First-principles data

Formula & Symmetry & Method & ion-clamped dielectric constant & Refractive index at 589 nm & Birefringence Δn at long wavelengths & Refractive-index anisotropy at 589 nm & Direct absorption edge (α = 1 μm⁻¹) [eV] & Calculated absorption onset relative to the band gap [eV] \\
\hline
Cs$_2$Pb$_3$ & C2/c, monoclinic & r2SCAN shifted to the HSE06 gap with spin–orbit coupling & 54.8 & 3.10 & 8.614 & 0.839 & 0.25 & 0.08 \\
RbAg2CeCl8 & P-1 & r2SCAN+rVV10 shifted to the HSE06 gap & 18.4 & 1.74 & 4.751 & 1.091 & 0.44 & 0.01 \\
KAg$_2$NpCl$_8$ & P-1, triclinic & r2SCAN+rVV10 shifted to the HSE06 gap & 18.2 & 1.96 & 4.755 & 0.792 & 0.31 & 0.10 \\